Rh5Te8 (P-3m1) | r2SCAN meta-GGA | Rh 4d orbital occupancy per atom 8.4 | centre of gravity of the occupied Rh 4d states with respect to the Fermi energy -2.76 eV | Te 5s orbital occupancy per atom 1.8 | centre of gravity of the occupied Te 5s states with respect to the Fermi energy -11.78 eV | Te 5p orbital occupancy per atom 4.0 | centre of gravity of the occupied Te 5p states with respect to the Fermi energy -3.57 eV
PaIn3Ba2Te6 (C2/m) | r2SCAN+rVV10 | Ba 5p orbital occupancy per atom 6.0 | barium 5p band centre (filled states only, valence band top at zero) -13.60 eV | In 5s orbital occupancy per atom 1.9 | indium 5s band centre (filled states only, valence band top at zero) -3.36 eV | In 5p orbital occupancy per atom 1.2 | Pa 6d orbital occupancy per atom 3.0
VRb2IBr5 (Imm2) | r2SCAN+U+rVV10 | Br 4p orbital occupancy per atom 5.4 | bromine 4p band centre (filled states only, valence band top at zero) -2.08 eV
Zr2GeSi (P21/m) | r2SCAN meta-GGA | Si 3p orbital occupancy per atom 2.9 | centre of gravity of the occupied Si 3p states with respect to the Fermi energy -3.73 eV
IrRhSrAs2 (I-4m2) | r2SCAN meta-GGA | As 4p orbital occupancy per atom 3.7 | centre of gravity of the occupied As 4p states with respect to the Fermi energy -4.65 eV
PdAcSb (P63/mmc) | r2SCAN+rVV10 | Ac 6d orbital occupancy per atom 2.0 | Ac 5f orbital occupancy per atom 0.4 | centre of gravity of the occupied Ac 5f states with respect to the Fermi energy -3.16 eV | Pd 4d orbital occupancy per atom 9.3 | centre of gravity of the occupied Pd 4d states with respect to the Fermi energy -3.39 eV | Sb 5s orbital occupancy per atom 1.4
WFeLa3O6S3 (P63/m) | r2SCAN meta-GGA | La 5d orbital occupancy per atom 1.2 | lanthanum 5d band centre (filled states only, valence band top at zero) -3.61 eV | La 4f orbital occupancy per atom 0.2 | lanthanum 4f band centre (filled states only, valence band top at zero) -2.51 eV | Fe 3d orbital occupancy per atom 6.2 | iron 3d band centre (filled states only, valence band top at zero) -4.15 eV
Al2CuO4 (Cm) | r2SCAN+U | Cu 3d orbital occupancy per atom 9.2 | copper 3d band centre (filled states only, valence band top at zero) -3.85 eV | Al 3p orbital occupancy per atom 0.7 | aluminum 3p band centre (filled states only, valence band top at zero) -5.05 eV | O 2p orbital occupancy per atom 5.2 | oxygen 2p band centre (filled states only, valence band top at zero) -3.97 eV
ScPdGa3 (Pm-3m) | r2SCAN meta-GGA | Ga 4p orbital occupancy per atom 2.1 | centre of gravity of the occupied Ga 4p states with respect to the Fermi energy -3.81 eV
Na4InSbO6 (C2) | r2SCAN meta-GGA | Sb 5p orbital occupancy per atom 1.1 | antimony 5p band centre (filled states only, valence band top at zero) -3.64 eV | O 2p orbital occupancy per atom 5.1 | oxygen 2p band centre (filled states only, valence band top at zero) -1.50 eV
Al2GaV (I4/mmm) | r2SCAN meta-GGA | Al 3p orbital occupancy per atom 2.2 | centre of gravity of the occupied Al 3p states with respect to the Fermi energy -4.16 eV
half-Heusler BiCoZr | r2SCAN meta-GGA | Zr 4d orbital occupancy per atom 3.1 | zirconium 4d band centre (filled states only, valence band top at zero) -1.76 eV | Co 3d orbital occupancy per atom 8.1 | cobalt 3d band centre (filled states only, valence band top at zero) -1.03 eV | Bi 6s orbital occupancy per atom 1.6 | bismuth 6s band centre (filled states only, valence band top at zero) -11.29 eV
SrSnAs2O8 (C2/m) | r2SCAN meta-GGA | Sn 5s orbital occupancy per atom 0.6 | tin 5s band centre (filled states only, valence band top at zero) -7.33 eV | Sn 5p orbital occupancy per atom 0.9 | tin 5p band centre (filled states only, valence band top at zero) -4.81 eV | As 4s orbital occupancy per atom 0.5 | arsenic 4s band centre (filled states only, valence band top at zero) -8.39 eV
CuHTe (P-1) | r2SCAN+rVV10 | Te 5p orbital occupancy per atom 4.4 | centre of gravity of the occupied Te 5p states with respect to the Fermi energy -3.24 eV
GaNiSi (F-43m) | r2SCAN meta-GGA | Si 3p orbital occupancy per atom 2.8 | centre of gravity of the occupied Si 3p states with respect to the Fermi energy -4.07 eV
AlNa4SbO6 (C2) | r2SCAN meta-GGA | Al 3p orbital occupancy per atom 0.7 | aluminum 3p band centre (filled states only, valence band top at zero) -2.74 eV | Sb 5s orbital occupancy per atom 0.7 | antimony 5s band centre (filled states only, valence band top at zero) -6.96 eV | Sb 5p orbital occupancy per atom 1.1 | antimony 5p band centre (filled states only, valence band top at zero) -3.68 eV